| crystal | space group | system | method | result |
|---|---|---|---|---|
| fergusonite YNbO₄ | - | +1.5% uniaxial deformation along [001] | DFT-PBEsol | maximum first-shell Y–neighbour separation r_max 2.384 angstrom; average transverse strain -0.433 % |
| M'-YTaO₄ | - | at 7.5 GPa | DFT-PBE | maximum first-shell Y–neighbour separation r_max 2.459 angstrom; ΔV/V -4.908 % |
| Y₃TaO₇ | C222₁ | - | DFT-PBEsol | maximum first-shell Y–neighbour separation r_max 2.426 angstrom |
| Ba₂YCu₅S₆ | C2/m | ε_biax = +0.75% in the (100) plane | DFT-PBE | maximum first-shell Y–neighbour separation r_max 2.779 angstrom; strain along the (100) plane normal -0.682 % |
| YIn2N3 | C2/c | -3% biaxial strain in the (001) plane | DFT (r2SCAN) | maximum first-shell Y–neighbour separation r_max 2.391 angstrom; strain along the (001) plane normal 1.623 % |
| YScTa₂Ga₄As₄ | C222 | - | DFT-PBEsol | maximum first-shell Y–neighbour separation r_max 3.415 angstrom |
| ordered YTa₀.₅Nb₀.₅O₄ | C2 | ε_biax = -2% in the (001) plane | DFT-PBEsol | maximum first-shell Y–neighbour separation r_max 2.399 angstrom; strain along the (001) plane normal 1.836 % |
| Y6NiI10 | P-1 | +1.5% uniaxial strain along [001] | DFT-PBEsol | maximum first-shell Y–neighbour separation r_max 2.638 angstrom; average transverse strain -0.209 % |
| KYAg₈ | C2/m | ε_biax = -1.5% in the (001) plane | DFT-PBE | maximum first-shell Y–neighbour separation r_max 3.969 angstrom; strain along the (001) plane normal 3.321 % |
| YAlO3 | Imma | - | DFT-PBEsol | maximum first-shell Y–neighbour separation r_max 2.324 angstrom |
| La2YTaO7 | Cmmm | - | DFT-PBEsol | maximum first-shell Y–neighbour separation r_max 2.610 angstrom |
| YHfC₄ | Pmmm | - | DFT-PBEsol | maximum first-shell Y–neighbour separation r_max 2.918 angstrom |